Simulation summary

[HSE06+D3(BJ)] Ti2S3Te [P3m1], pressurized to 6 GPa: calculated electronic band gap = 0.00 eV